{"formula": "free-standing (100) slab of nonpolar orthorhombic (Pbcn) HfO₂ with 6 cation layers", "case": "indexing cell 4.9 Å × 5.7 Å × 5.2 Å, H₂O uptake of 1 per 30 Å² per side", "xc": "one-shot HSE06 on r²SCAN+rVV10 orbitals and geometries", "remark": "not checked against measurements", "relative energy ΔE taking the bulk m-phase (P21/c) and isolated H₂O at 0 K as zero [meV per cation]": 346.1, "E(parent bulk) − E(monoclinic P21/c bulk) [meV per cation]": 65.4}
{"formula": "free-standing (1̄01) slab of monoclinic (P21/c) Hf₀.₅Zr₀.₅O₂ with 8 cation layers", "case": "alternating Hf and Zr planes, 3 H₂O adsorbed per 35 Å² cell on each surface", "xc": "r²SCAN+rVV10", "remark": "not checked against measurements", "relative energy ΔE taking the bulk m-phase (P21/c) and isolated H₂O at 0 K as zero [meV per cation]": -73.9}
{"formula": "freestanding ZrO₂ membrane with (101) faces and 5 cation layers, derived from the tetragonal P42/nmc polymorph", "case": "indexing cell 3.6 Å × 3.6 Å × 5.2 Å, H₂O uptake of 5 per 45 Å² per side", "xc": "one-shot HSE06 on r²SCAN+rVV10 orbitals and geometries", "remark": "not checked against measurements", "relative energy ΔE taking the bulk m-phase (P21/c) and isolated H₂O at 0 K as zero [meV per cation]": -5.9, "E(parent bulk) − E(monoclinic P21/c bulk) [meV per cation]": 96.6}